First-principles data

derived from AMSET without the carriers' screening of phonons (r2SCAN's bands fitted to HSE06's, with spin-orbit coupling), and from the phonons' Boltzmann equation (r2SCAN) run on monoclinic CsRh₅S₈ (No. 12), temperature: 300 finished: peak figure of merit with holes at 600 K for the lattice scaled from 300 K = 0.6